Calculated properties

r²SCAN run on Li2CoGeS4 (Pc) finished: hole mass (at 20° from [101]) = 6.3 m_e, hole mass (along b) = 6.4 m_e, hole mass (at 12° from [10−1]) = 9.9 m_e
r2SCAN+rVV10 run on Hf(HPO3)2 (P-3m1) finished: hole mass (in the ab plane) = 1.4 m_e, hole mass (along c) = 9.9 m_e
r²SCAN run on orthorhombic Pu2HgLiO8 (Cmmm, orthorhombic) finished: hole mass (along c) = 0.23 m_e, hole mass (along a) = 6.1 m_e
r2SCAN+U run on rhombohedral BaMnB2O6 (R-3, rhombohedral) finished: hole mass (in the ab plane) = 4.8 m_e, hole mass (along c) = 4.3 m_e
r2SCAN+rVV10 run on Na4U3S8 (R-3m) finished: hole mass (in the ab plane) = 14 m_e
r2SCAN+rVV10 run on monoclinic C6H12Cl2CuN4O4 (P21/c, monoclinic) finished: hole mass (along a) = 6.3 m_e
r²SCAN run on BiAuO2 (R-3m) finished: hole mass (in the ab plane) = 1.9 m_e, hole mass (along c) = 0.70 m_e
r²SCAN run on monoclinic DyTb2Rb3O6 (C2/m, monoclinic) finished: hole mass (along b) = 1.8 m_e, hole mass (along a) = 1.8 m_e, hole mass (normal to the ab plane) = 3.5 m_e